Calculated properties

Calculations on an O vacancy in amorphous In-Ga-Zn oxide (In:Ga:Zn = 4:2:3) (168-atom sample no. 5) with HSE06 + transition-state theory with r2SCAN prefactors (remark: a learned potential made the glass; not checked against measurements) yield a log10 of the defect diffusion coefficient in cm²/s at 100 °C, with the Fermi level at the CBM and trapping at charge 0 of -21.9, a log10 of the defect diffusion coefficient in cm²/s at 200 °C, with the Fermi level at the CBM and trapping at charge 0 of -17.5, a log10 of the defect diffusion coefficient in cm²/s at 300 °C, with the Fermi level at the CBM and trapping at charge 0 of -14.6 and a log10 of the defect diffusion coefficient in cm²/s at 400 °C, with the Fermi level at the CBM and trapping at charge 0 of -12.6. Calculations on the reaction B-N + HF → B-F + H-N of one molecule with one B-N bond in non-crystalline SiBCN with 8 atom % H (represented by Si₂₈B₂₄N₅₄C₈H₁₀) (representative site, bond length 1.51 Å, first shell of attacked B: 2 N + 1 C, first shell of leaving N: 1 B + 2 Si at 124° and 140° to the bond) with r2SCAN+rVV10 (remark: barely checked against measurements; the glass is a bond-switching model; this glass's gap and easiest reactions may be those of defects; probably about 0.2 eV too low, to judge by coupled cluster on molecules; the attacked bond doesn't fully break) yield a reaction barrier measured from the free molecule and the empty glass of 0.68 eV and a barrier height from the molecule's lowest-energy configuration adjacent to the bond of 0.45 eV.